Computed values

NbS₂ (P-3m1, no. 164), two-dimensional (2D) nanosheet, 2 layers thick
functional: PBE+D2
theoretical band gap: 0.00 eV
lab value: bulk NbS2 (2H, P63/mmc): band gap 0 eV (a metal, no gap)